{"formula": "AlTi", "sg": "No. 123", "case": "CuAu-type (L1_0) structure, tension along [001] under constant 2 GPa triaxial (hydrostatic) tension, other stress components relaxed, stress and strain taken from the hydrostatic reference", "xc": "r²SCAN", "remark": "past the first instability in r2SCAN", "lateral strain ε_lat parallel to [100] at 35% axial extension [%]": -5.1, "lateral strain ε_lat parallel to [100] at 37.5% axial extension [%]": -5.2, "lateral strain ε_lat parallel to [100] at 40% axial extension [%]": -5.3, "lateral strain ε_lat parallel to [100] at 42.5% axial extension [%]": -5.4}